Computed values

MoSSe bilayer sliding from AbA BcB to AbA CaC stacking, lower layer Se-Mo-S and upper layer S-Mo-Se from the bottom, out-of-plane pressure of 4 GPa, stacking labeled bottom to top, anions in uppercase; optB86b-vdW (remark: the same calculation in r2SCAN+rVV10 missed its lab check; sensitive to the choice of valence shells); shear soliton width (Frenkel-Kontorova model): 2.44 nm
single Ag adatom at an A step (with a square microfacet) of Hf(0001); transition-state theory on RPBE with PBEsol's prefactor (remark: the same calculation in r2SCAN+rVV10 missed its lab check on barriers; the program warned about an electronic state; the slab's magnetism may be an artefact); hop frequency per pathway along the bottom of the step at 25 °C: 1.6e+08 s⁻¹; hop frequency per pathway along the bottom of the step at 100 °C: 1e+09 s⁻¹; hop frequency per pathway along the bottom of the step at 250 °C: 9.2e+09 s⁻¹; hop frequency per pathway along the bottom of the step at 400 °C: 3.1e+10 s⁻¹
adsorbed Rh(cyclo-C(CHCH3)CHCHCHCH) on the (100) facet of rhodium; rev-vdW-DF2 (remark: an adsorbate's ring lies on the surface, and has nearly left its metal); net Bader charge of the adsorbate: -0.17 e; ΔWF on adsorption, 1.16 nm² per adsorbate: -1.01 eV; highest harmonic vibrational frequency of the adsorbate: 3099 cm^-1
the gas-phase abstraction RhH(CO)4 + F → Rh(CO)4 + HF; ωB97M-V//ωB97X-D3(BJ); Eckart tunneling coefficient of the highest-lying transition state at 100 °C: 1; Eckart tunneling coefficient of the highest-lying transition state at 200 °C: 1; Eckart tunneling coefficient of the highest-lying transition state at 300 °C: 1; Eckart tunneling coefficient of the highest-lying transition state at 400 °C: 1
F-43m phase of BAs with Ge-for-As substitution at 6.25% of the As positions (doping level 2.3×10²¹ cm⁻³), periodic neutral impurities, r2SCAN lattice of the undoped host, spin-orbit coupling neglected; HSE06 on r²SCAN geometries (remark: not checked against measurements); hole–dopant coupling strength (RMS matrix element × cell volume, Δk = 0.93 Å⁻¹, 0.52 eV from the VBM): 83 eV Å³
cubic diamond (carbon), Zn_C defect, charge q = 0, 2S = 2, n_def = 1×10²⁰ cm⁻³; r²SCAN + T-matrix and Boltzmann transport (remark: this method missed its lab check; leaves out scattering by the defect's spin or reorientation; rough, as its spin state depends on the k-points); average phonon-defect scattering rate at 4 THz: 510 ns⁻¹; average phonon-defect scattering rate at 6 THz: 100 ns⁻¹; average phonon-defect scattering rate at 8 THz: 330 ns⁻¹; average phonon-defect scattering rate at 12 THz: 300 ns⁻¹; average phonon-defect scattering rate at 16 THz: 160 ns⁻¹; average phonon-defect scattering rate at 24 THz: 130 ns⁻¹
bare Ti(0001), ordered monolayer of the phosphonic acid C8H19O3P (R-PO(OH)2 → RPO3H* + ½ H2, R = octyl), 4.49 molecules per nm², 1 per cell; rev-vdW-DF2 (remark: this kind of calculation missed its lab check; r2SCAN+rVV10's magnetism here may be an artefact; such changes were mostly too negative; without spin, though the layer may be magnetic); work function shift ΔΦ on coating: -2.15 eV
interstitial hydrogen in amorphous indium tungsten zinc oxide (In:W:Zn = 3:1:2), averaged over O sites coordinated by 4 In; r2SCAN (remark: a learned potential made the glass; not checked against measurements); site energy relative to the O-site mean in charge state +1: 0.01 eV
β-Si3N4(10-10) surface with 4.5 NH2 and 4.5 NH groups per nm², adsorbed product of the step NH2* + HCOOH → O2CH* + NH3, surface concentration Γ = 0.76 nm⁻²; r²SCAN on r²SCAN+rVV10 geometries (remark: the product may have lower forms); vacuum level (VL) shift due to the adsorbate, referenced to the adsorbate-free surface: 0.06 eV
ditantalum nitride (Ta2N) [P-3m1, #164], free-standing 1.87 nm thick (01-11) film, 24-atomic-layer slab, Ta-terminated on both sides, unrelaxed spacing of 0.18 Å to the subsurface N layer; r2SCAN (remark: not checked against measurements); energy per atom relative to the bulk crystal at 0 K: 0.174 eV atom⁻¹; excess energy per unit nominal surface area at 0 K: 1.96 J m⁻²
single Br atom on free-standing 1H-MoS2 (monolayer), two S vacancies, one per face, at the shortest possible distance; RPBE-D3(0) on r²SCAN+rVV10 geometries (remark: r2SCAN+rVV10 missed the one such barrier measured; bonds of the sheet break open; new bonds form within the sheet; the atom probably desorbs more easily than it passes; partly strain, at r2SCAN+rVV10's lattice constant); energy barrier for passing through the sheet from the landing site: 4.04 eV
single W adatom at an A step (with a square microfacet) of Cu(111); r²SCAN+rVV10 (remark: this method missed its lab check on metal adatoms; one such structure, met by chance); adsorption energy of the atom from vacuum, after it has incorporated into or reconstructed the surface: -5.067 eV
Ta4N5 [I4/m, #87], migration of the indium interstitial; optB86b-vdW on r²SCAN geometries (remark: not checked against measurements; a lower path may be missing); diffusion barrier along [001]: 4.29 eV; upper bound on the barrier to 3D long-range migration, E_m: 5.01 eV; solution energy at the highest saddle point, relative to bulk In: 9.05 eV
wurtzite ZnO(0001) with a bridging hydroxyl coverage of 5.6 OH/nm², reaction OH* + H2O2 → OOH* + H2O (surface group's replacement), lateral cell area of 1.08 nm²; HSE06-D3(BJ)//r²SCAN+rVV10 (remark: not checked against measurements; the polar slab has an unscreened field; the product isn't quite the equation's); E_rxn (separated products vs. separated reactants): -0.68 eV; reaction energy ΔE, separated reactants → adsorbed products (before desorption): -1.61 eV; energy of desorption of the gaseous product: 0.93 eV
α-cristobalite SiO2(101) surface with 4.9 single silanol groups per nm², C atom (in C7H17HfN2O2; bonded to 2 H, N and C; one of 2 alike) of the adsorbed product of the step O-Hf(NEtMe)3* + HCOOH → O-Hf(NEtMe)2(O2CH)* + HNEtMe (earlier: Hf(NEtMe)4 binds at O-H and loses NEtMe as HNEtMe), surface concentration Γ = 0.61 nm⁻²; HSE06 ΔSCF on r²SCAN+rVV10 geometries (remark: its lab check passed, but had no case like this; the product may have lower forms); C 1s BE (vs. E_vac of the adsorbate-free surface, one-point calibration to experiment): 290.88 eV
rhombohedral lanthanum aluminate [R-3c, #167], Co_Al defect, overall spin moment 0 μB when the defect charge is 0, 1 μB when it is -1, metastable arrangement when it is -1; r²SCAN + one-dimensional multiphonon theory with HSE06 coupling (remark: a lower electronic state was found; from an extrapolated curve; such values missed their lab check badly, and real capture can be far faster); electron trapping cross-section at room temperature, direct multiphonon mechanism, trap charge 0 before capture: 1.4e-16 cm²